{"compound": "Ga3 In2 Sb5", "space_group": "No. 44", "system": "uniaxial ε_[100] = -3.6%, ε⊥ = 0", "method": "DFT-r2SCAN", "elastic strain energy [meV atom⁻¹]": 12.45, "uniaxial stress (tension positive) [GPa]": -3.595}
{"compound": "purple plague (AuAl2)", "space_group": "Fm-3m", "system": "-1.5% uniaxial strain along [001]", "method": "EAM (force field)", "elastic strain energy [meV atom⁻¹]": -0.574, "uniaxial stress (tension positive) [GPa]": 0.592}